Computed values

low-density a-InGaZnO4 model with ρ = 5.53 g·cm⁻³, In atom (neighbours O at 2.07, 2.13, 2.13, 2.14 and 2.20 Å; nearest metal In at 3.21 Å; 2.72 Å from the defect) at an O vacancy holding one H (charge 0; as H on metal; the missing O was bonded to 4 In; nearest metals In at 2.1 Å, In at 2.2 Å, In at 2.6 Å, In at 2.7 Å and Ga at 3.6 Å) by HSE06 on r²SCAN geometries (remark: a learned potential made the glass; this form is never the stable one in HSE06) -> s-orbital spin population in the atom's PAW sphere -0.001 electrons, p-projected spin density integrated over the atomic PAW sphere -0.001 electrons, local d spin magnetization in the PAW sphere 0.000 electrons